First-principles data

Ti(CH2) adsorbed on Al-terminated Al3Ti(110) was studied in optB88-vdW//rev-vdW-DF2 (remark: the same calculation in rev-vdW-DF2 missed its lab check; the program warned about an electronic state), where its formation energy, ΔE_form, using solid Ti, CH4 gas and H2 gas as references equals 1.00 eV.

Within RPBE on rescaled r2SCAN geometries, a freestanding 1.02-nm-diameter nanowire oriented along the [110] direction of cubic NiSi2 in Fm-3m (24 atoms per repeat, as Ni8Si16) (remark: this method missed its lab check on elements' work functions) is found to have a work function of 4.66 eV.

Within DFT (r2SCAN), 3C-SiC:Te (F-43m, [Te] = 3.0×10²¹ cm⁻³, 6.25% of C sites) (periodic array of neutral dopants, at the undoped r2SCAN lattice, no spin-orbit coupling) (remark: the same calculation in HSE06 missed its lab check) is found to have an electron optical mass (pristine host, rigid-band model, same carrier concentration) of 0.464 mₑ and an unscreened plasma frequency ħω_p (rigid-band model of the undoped host, same electron density) of 4.24 eV.

Within DFT (r2SCAN), nitrogen-site arsenic paired with nitrogen-site arsenic (AsN–AsN) in GaN (charge +2) is found to have an average Bader charge of 2 Ga atoms 3.6 Å from the defect center of 1.47 e, an average Bader charge of 2 N atoms 3.7 Å from the defect center of -1.60 e and an average Bader charge of 2 N atoms 4.7 Å from the defect center of -1.58 e.